First-principles data

At the CCSD(T)//ωB97X-D3(BJ) level, the LaCl3⁺ + AsH3 + 2e⁻ channel in electron ionization of gas-phase LaCl3(AsH3) (remark: not checked against measurements) shows a thermodynamic threshold energy at 0 K of 10.75 eV.